Computed values

Within DFT (r2SCAN), the (10-11) surface of V3Mn3Si2 (space group R32) is found to have a surface energy per unit area of 2.08 J/m2.